DFT results

formula  space group  case  method  calculated band gap [eV]  experiment
Ba₃Mg₂CdO₆  C2  -  CAM-B3LYP  7.0  -
ordered Mg₀.₈Zn₀.₂O  Immm  -3% biaxial (010) strain at constant perpendicular cell length  HSE06 hybrid DFT  5.7  -
ZnInAlS₄  I4̄  -  DD-RSH-CAM  3.9  -
HfWN₂  P6̄m2  -  HSE06 hybrid DFT  0.0  -
Pt₂LiB  P3̄m1  -  r2SCAN meta-GGA  0.0  -
molybdenum diarsenide (MoAs₂)  C2/m  initially C2/m  DFT-LDA  0.0  band gap 0 eV (a metal, no gap)
Ga₄AlBN₆  R3  P = 8 GPa  HSE06 hybrid DFT  4.4  -
IrAg₇  Fm3̄m  +3% equibiaxial strain in (001)  DFT (PBEsol)  0.0  -
PdTl2F6  Fm-3m  -  DD-RSH-CAM  4.8  -
antiperovskite tetramanganese nitride  -  P = 6 GPa  DFT (PBEsol)  0.0  -
TiCo₂Ge  Fm3̄m  same cell size and shape as TiCo₂Si  HSE06 hybrid DFT  0.0  -
Sr₂ZnO₂ClBr  I4mm  -  HISS  4.0  -